a mean-field microkinetic model on optB88-vdW//rev-vdW-DF2 (worse than guessing on published processes) run on thermal ALD of W on W(110) using WCl₅ and B₂H₆, doses: 10 Pa for 2 s then 100 Pa for 10 s, with 5 s purges (remark: this model missed its lab check; self-limited growth, with solid WB favoured) finished: net areal density of W atoms added per cycle at 100 °C = 3.2 atoms/nm²
HSE06 on r2SCAN geometries run on amorphous In-Ga-Zn-O (In:Ga:Zn = 3:1:1), O atom (bonded to 3 In and 1 Zn; 3.21 Å from the defect) at interstitial H (charge -1; as a hydroxyl; nearest metals Zn at 2.6 Å, In at 2.9 Å, In at 2.9 Å, Ga at 3.0 Å and In at 3.1 Å) (remark: such values missed their lab check; a learned potential made the glass; it may ionize in a larger cell; metals trap two of the electrons, and in HSE06 such forms are almost never as stable as charge +1) finished: nuclear quadrupole coupling constant C_Q of ¹⁷O = 1.70 MHz
r2SCAN molecular dynamics run on (100) face of Si₀.₅Ge₀.₅ with a dimer reconstruction of 2×1 periodicity and one chemisorbed chlorine per dimer atom, one impact of a neutral 25 eV Kr atom, perpendicular incidence, target point 0.1 Å from the highest Si, line 0.64 Å from Cl lying 1.9 Å above the top and 0.10 Å from Si lying at the top, substrate at 0 K, depth zero at the host's highest atom and negative above it (remark: one trajectory, not a mean) finished: instantaneous projectile kinetic energy (t = 57.8 fs) = 5.47 eV, instantaneous projectile kinetic energy (t = 76.2 fs) = 4.34 eV, instantaneous projectile kinetic energy (t = 132.5 fs) = 0.75 eV, instantaneous projectile kinetic energy (t = 216.5 fs) = 0.85 eV, instantaneous projectile kinetic energy (t = 258.5 fs) = 1.04 eV, instantaneous projectile kinetic energy (t = 336.5 fs) = 1.16 eV
rev-vdW-DF2 run on Al(CH3CH(CH2)CH3)3 adsorbed on Al-terminated RuAl(100) precovered with 1.9 tmm per nm², 1.61 nm² cell, tmm: trimethylenemethane finished: longest intra-adsorbate Al-C bond length = 2.00 Å, largest C-C bond length inside the adsorbate = 1.54 Å
r2SCAN+rVV10 on rev-vdW-DF2 geometries run on bare TiO₂(110) in the rutile structure, ordered monolayer of the sulfonic acid C8H18O3S (R-SO3H → RSO3* + H*, R = octyl, H* on a surface anion), packing density 5.23 molecules/nm², 2 per supercell (remark: this kind of calculation missed its lab check; sensitive to the slab's thickness; such changes were mostly too negative; not every molecule is bonded to the surface; protons moved, so the layer isn't quite the equation's product) finished: WF shift vs. uncoated substrate (flat-band vacuum-level step) = -0.94 eV
HISS run on substitutional C at the O site with added H near the interface between amorphous Al₂O₃ and bixbyite In₂O₃(001), depth in a-Al₂O₃ = 0.4 Å, relative to interface 1 (remark: one site in one model; a metastable level in HSE06; includes a wider rearrangement of the stack; the same calculation in HSE06 missed its lab check) finished: E(+2/+1) − E_V in bixbyite In₂O₃ = 3.50 eV
rev-vdW-DF2 with HSE06 band edges run on ordered Ga₀.₂₅Al₀.₇₅P in P4̄3m, tungsten interstitial, ordered alloy, chemical potentials referenced to the elemental phases (remark: a lower state may be missing; not checked against measurements) finished: formation energy with the Fermi level at midgap = 4.19 eV, energetically most favorable charge state, Fermi level halfway between VBM and CBM = 1 e
r2SCAN+rVV10 run on alpha-cristobalite SiO₂ (101) surface carrying 4.9 × 10¹⁴ single silanols/cm², band of the Si-O stretch of OH bonded to Si (mixed with the bend of OH bonded to Si; motion of the slab's own bonds; the higher in wavenumber of 2 such; 2 modes per cell) at the reacting site before the step O-SiMe3* + AlMe2(OiPr) → O-AlMe(OiPr)* + SiMe4 (earlier: SiMe3(NMe2) binds at O-H and loses NMe2 as HNMe2), cell area 1.6 nm² (remark: such values missed their lab check in r2SCAN+rVV10) finished: intensity-weighted centroid of the harmonic frequencies = 970 cm^-1